Crystal, Space group, Case, Method, Volume per atom [A^3/atom]
V4NiZn intermetallic, P4/mmm, -, PET-OMat-S (machine-learned potential), 13.0
SnGe, P-6m2, -, optPBE-vdW, 30.3
Ba2AgAu4Bi3 intermetallic, P-4m2, -, DFT-r2SCAN, 27.9
Ge2 Mo1 Si2 W1, Amm2, -, DFT-r2SCAN, 14.2
As1 Ca1 P3 Pd2, Imm2, +1.2% biaxial strain in the (001) plane, PET-OMat-S (machine-learned potential), 20.5
ordered HfSi1.5Ge2.5, R3m, -, PET-OMat-S (machine-learned potential), 24.4
SrCa2Cd intermetallic, P4mm, -, BLYP, 38.0
Cd1 Mg2 S3 Se1 Zn1, Cm, -, r²SCAN+D3(BJ), 22.9